Simulation summary

Crystal; System; Theory; Remark; ¹⁷O quadrupolar coupling constant C_Q [MHz]
amorphous InGaZnO4 of low density (5.24 g/cm³); O atom (bonded to 2 In and 1 Ga at 1.82 to 2.15 Å), defect-free, quenched sample 4; HSE06 on r2SCAN geometries; "such values missed their lab check; a learned potential made the glass"; 5.45